Computed values

Se in C2/m | LDA | energy relative to the P3121 phase 76.41 meV/atom